{"compound": "hexagonal ZrNbN2", "space_group": "#187", "system": "-1.5% biaxial strain parallel to (0001)", "method": "DFT-LDA", "V/N [A^3/atom]": 10.6}
{"compound": "monoclinic LiFeS2", "space_group": "#12", "method": "PET-OMat-S (machine-learned potential)", "remark": "not the ground state", "V/N [A^3/atom]": 14.3}